1. TaRh (Pm-3m): PBEsol+DMFT largest lasting moment of a d shell in the paramagnet 0.119 μB, largest instantaneous moment of a d shell 1.258 μB, mass enhancement of the quasiparticles 1.077